Calculated properties

At the r2SCAN+U level, fluorite-type F2Ra shows a net magnetization of 0.00 μB/atom.

At the DFT-r2SCAN level, CaCo2GeN in Cmcm shows a net magnetization of 0.00 μB/atom.

At the DFT-r2SCAN level, AlFe3Mn2 in Cmmm shows a net magnetization of 0.00 μB/atom.

According to DFT-r2SCAN, Mn5Co3 in Im-3m has a net magnetization of 1.75 μB/atom.

According to r2SCAN+rVV10, Ba4SnS5 in Cm has a net magnetization of 0.00 μB/atom.

According to DFT-r2SCAN, BaMn2O3 in Immm has a net magnetization of 0.00 μB/atom.

At the DFT-r2SCAN level, Cu3La2Ni in Imm2 shows a net magnetization of 0.00 μB/atom.

According to DFT-r2SCAN, H6MgNi3 in R-3m has a net magnetization of 0.00 μB/atom.

At the DFT-r2SCAN level, SbTi3 in I4/mcm (remark: the magnetic order is undecided) shows a net magnetization of 0.00 μB/atom.

At the r2SCAN+rVV10 level, CuNb2S4 in P3m1 shows a net magnetization of 0.02 μB/atom.

At the DFT-r2SCAN level, LaNiSb in P6_3/mmc shows a net magnetization of 0.00 μB/atom.

At the HSE06+D3 level, Cd2Se3Zn in Imm2 shows a net magnetization of 0.00 μB/atom.